DFT results

Compound, Symmetry, Case, Theory, e²qQ/h for ¹⁷O [MHz], Spin density integrated over the atom's Voronoi cell [electrons]
HfZrO4, Pc, "Al on Hf's site next to Ta on Hf's site, polar orthorhombic phase, Hf and Zr in alternate (001) planes, charge +1, spin 1/2, about C1 symmetry, nucleus: O with 1 Al at 1.96 Å, 1 Hf at 2.05 Å and 1 Zr at 2.19 Å, 2.41 Å from the atom with the most spin", r2SCAN on HSE06 geometries, -2.03, 0.179
cubic O3Y2, Ia-3, "pair made of a Hf substitutional on Y and a Hf substitutional on Y (HfY–HfY), charge -1, spin 1/2, on the Y site with 6 O at a mean 2.28 Å and the Y site with 6 O at a mean 2.28 Å, about C1 symmetry, nucleus: O with 4 Y at 2.23 to 2.34 Å, 2.27 Å from the atom with the most spin", r2SCAN on HSE06 geometries, -0.74, 0.054